Simulation summary

According to DFT (PBE), ScAlN2 (No. 160) has a computed max. energy gap near EF of 3.054 eV and a computed ε(lowest unoccupied) − ε(highest occupied) of 3.054 eV.
According to hybrid DFT (HSE06), AlGaMgO4 (No. 160) has a computed max. energy gap near EF of 4.437 eV and a computed ε(lowest unoccupied) − ε(highest occupied) of 4.437 eV.